DFT results

r2SCAN+rVV10 run on TaNb2Se6H3 in Cm finished: hole mass (harmonic mean over directions) = 0.958 m_e
r²SCAN run on VMoPt14 intermetallic in P4/mmm, neutral Pt vacancy (site 1 of 5), supercell of 32 atoms (remark: doubtful) finished: net spin moment of the cell = 1.041 μB
r2SCAN+D3(BJ)-ATM+SOC run on zirconium silicide Zr5Si3 in Fmmm, Ga substitutional on Si (9-fold site), 1-in-12 replacement finished: substitution energy = 0.94 eV
PBEsol run on Pt, Pb substitutional, 1-in-27 replacement finished: density of states within about 0.4 eV of the Fermi level = 1.354 states/eV per atom
PBEsol run on Cd4SnGe3As8 in C2 finished: volume = 25.7 Å³ per atom
PBEsol run on Sr3Ir2Ga4 intermetallic in C2/m, La substitutional on Sr (15-fold site), 1-in-12 replacement finished: density of states within about 0.4 eV of the Fermi level = 0.587 states/eV per atom
r²SCAN run on nickel zinc oxide Ni3ZnO7 in R-3 finished: calculated band gap = 1.15 eV
HISS run on lanthanum nickel germanide La3Ni2Ge2 in Immm, (100)-oriented surface, film thickness 8.5 Å finished: density of states within about 0.2 eV of the Fermi level = 0.567 states/eV per atom
PBEsol run on U2SbN2(100) slab in I4/mmm, film thickness 5.7 Å finished: calculated band gap = 0.00 eV
HSE06 run on potassium scandium ruthenium oxide K2ScRuO6 in Fm-3m, neutral O vacancy, supercell of 40 atoms finished: density of states within about 0.4 eV of the Fermi level = 0.370 states/eV per atom
PBEsol run on magnesium silver gallium selenide Mg2AgGaSe4 in I-42m, (100)-oriented surface, film thickness 8.9 Å finished: electron affinity = 4.72 eV
r²SCAN run on Cu2CdSiS2Se2 in P1 finished: hole mass (harmonic mean over directions) = 0.455 m_e
r2SCAN+SOC run on Hf2VCN2 in P3m1, Zr substitutional on Hf (next to 6 N), 1-in-8 replacement (remark: doubtful: the cells may differ in a second way, such as a distortion that only some of them made, so their differences needn't come from the stated change) finished: density of states within about 0.4 eV of the Fermi level = 0.358 states/eV per atom
PBEsol run on yttrium scandium aluminum nitride Y2Sc3AlN6 in C2, neutral N vacancy (site 1 of 3), supercell of 48 atoms finished: calculated widest gap near the Fermi level = 0.516 eV, calculated gap between filled and empty levels = 0.000 eV
PBEsol run on 1T-PdSe2 in P-3m1, Ni substitutional on Pd, 1-in-9 replacement finished: density of states within about 0.4 eV of the Fermi level = 0.408 states/eV per atom
PBEsol run on magnesium palladium antimonide MgPd4Sb in C2/m, neutral Mg vacancy, supercell of 36 atoms finished: mean outward shift of the defect site's first shell of neighbours = -0.044 Å, largest shift of a host atom = 0.116 Å